Simulation summary

Calculations on FeHfBr₆ [No. 15] with r²SCAN+U+rVV10 yield an in-plane electron effective mass of 4.3 m_e, an electron DOS mass m_de of 8.3 m_e, a N_c at 300 K of 6e+20 cm^-3, an energy separation to the next conduction band of the same spin of 0.07 eV, a hole eff. mass of 8.8 m_e and a hole mass m_h along the layers of 6.5 m_e.
With r²SCAN+rVV10, we obtain for NaVP₂Se₆ [No. 5] an in-plane electron effective mass of 2.7 m_e, an electron DOS mass m_de of 1.7 m_e, a N_c at 300 K of 5.6e+19 cm^-3, an energy separation to the next conduction band of the same spin of 0.80 eV, an exchange splitting between the conduction band minima of the two spin channels of 1.04 eV and a hole eff. mass of 2.7 m_e.
With r²SCAN+rVV10, we obtain for SnI₂O₆F₂ [No. 4] an in-plane electron effective mass of 0.81 m_e, an electron DOS mass m_de of 1.7 m_e, a N_c at 300 K of 5.5e+19 cm^-3, an energy difference between the first and second conduction bands of 0.00 eV, a hole eff. mass of 6.7 m_e and a hole mass m_h along the layers of 5.5 m_e.
With r²SCAN+rVV10, we obtain for C10H14CrN2NaO8 [C2/c] an in-plane electron effective mass of 43 m_e, an electron DOS mass m_de of 10 m_e, a N_c at 300 K of 8.4e+20 cm^-3, an energy separation to the next conduction band of the same spin of 0.00 eV, an exchange splitting between the conduction band minima of the two spin channels of 0.07 eV and a density of states effective mass of holes of 15 m_e.
Calculations on PtS2Cl2 [C2/m] with r²SCAN+rVV10 yield an in-plane electron effective mass of 0.66 m_e, an electron DOS mass m_de of 3.5 m_e, a N_c at 300 K of 1.7e+20 cm^-3, an energy difference between the first and second conduction bands of 0.45 eV, a hole eff. mass of 0.63 m_e and a hole mass m_h along the layers of 0.42 m_e.
With r²SCAN+rVV10, we obtain for AuPS₂ [No. 8] an in-plane electron effective mass of 0.31 m_e, an electron DOS mass m_de of 1.3 m_e, a N_c at 300 K of 3.9e+19 cm^-3, an energy difference between the first and second conduction bands of 3.03 eV, a hole eff. mass of 0.85 m_e and a hole mass m_h along the layers of 0.73 m_e.
With r²SCAN+rVV10, we obtain for Sn(IO₃)₄ [No. 2] an in-plane electron effective mass of 1.2 m_e, an electron DOS mass m_de of 1.5 m_e, a N_c at 300 K of 4.8e+19 cm^-3, an energy difference between the first and second conduction bands of 0.71 eV, a hole eff. mass of 2.4 m_e and a hole mass m_h along the layers of 2.9 m_e.
With r²SCAN+U+rVV10, we obtain for PbCo₂Cl₆ [No. 12] an in-plane electron effective mass of 9.5 m_e, an electron DOS mass m_de of 11 m_e, a N_c at 300 K of 9.6e+20 cm^-3, an energy separation to the next conduction band of the same spin of 0.00 eV, a hole eff. mass of 5.1 m_e and a hole mass m_h along the layers of 5.5 m_e.
With r²SCAN+rVV10, we obtain for InICl₂ [No. 12] an in-plane electron effective mass of 1.3 m_e, an electron DOS mass m_de of 1.9 m_e, a N_c at 300 K of 6.4e+19 cm^-3, an energy difference between the first and second conduction bands of 0.26 eV, a hole eff. mass of 1.9 m_e and a hole mass m_h along the layers of 2.3 m_e.
Calculations on NbOI₂ [No. 5] with r²SCAN+rVV10 yield an in-plane electron effective mass of 0.59 m_e, an electron DOS mass m_de of 2.1 m_e, a N_c at 300 K of 7.5e+19 cm^-3, an energy difference between the first and second conduction bands of 0.24 eV, a hole eff. mass of 2.5 m_e and a hole mass m_h along the layers of 2.2 m_e.
Calculations on RbSiH [No. 11] with r²SCAN+rVV10 yield an in-plane electron effective mass of 0.23 m_e, an electron DOS mass m_de of 1.0 m_e, a N_c at 300 K of 2.6e+19 cm^-3, an energy difference between the first and second conduction bands of 0.74 eV, a hole eff. mass of 1.3 m_e and a hole mass m_h along the layers of 1.4 m_e.
With r²SCAN+rVV10, we obtain for CuCrP₂Se₆ [No. 5] an in-plane electron effective mass of 1.4 m_e, an electron DOS mass m_de of 1.6 m_e, a N_c at 300 K of 5.2e+19 cm^-3, an energy separation to the next conduction band of the same spin of 0.18 eV, an exchange splitting between the conduction band minima of the two spin channels of 0.27 eV and a hole eff. mass of 1.2 m_e.
With r²SCAN+U+rVV10, we obtain for TlMnGe₂Br₈ [No. 2] an in-plane electron effective mass of 4.2 m_e, an electron DOS mass m_de of 6.0 m_e, a N_c at 300 K of 3.7e+20 cm^-3, an energy separation to the next conduction band of the same spin of 2.80 eV, an exchange splitting between the conduction band minima of the two spin channels of 2.32 eV and a hole eff. mass of 1.1 m_e.
Calculations on V3SeI7 [P1] with r²SCAN+U+rVV10 yield an in-plane electron effective mass of 3.3 m_e, an electron DOS mass m_de of 3.5 m_e, a N_c at 300 K of 1.7e+20 cm^-3, an energy separation to the next conduction band of the same spin of 0.07 eV, an exchange splitting between the conduction band minima of the two spin channels of 1.41 eV and a hole eff. mass of 2.3 m_e.
Calculations on LiBrO₃ [No. 4] with r²SCAN+rVV10 yield an in-plane electron effective mass of 4.7 m_e, an electron DOS mass m_de of 13 m_e, a N_c at 300 K of 1.2e+21 cm^-3, an energy difference between the first and second conduction bands of 0.00 eV, a hole eff. mass of 3.4 m_e and a hole mass m_h along the layers of 3.5 m_e.
With r²SCAN+rVV10, we obtain for RhBr₃ [No. 12] an in-plane electron effective mass of 2.0 m_e, an electron DOS mass m_de of 2.3 m_e, a N_c at 300 K of 9e+19 cm^-3, an energy difference between the first and second conduction bands of 0.04 eV, a hole eff. mass of 2.0 m_e and a hole mass m_h along the layers of 1.7 m_e.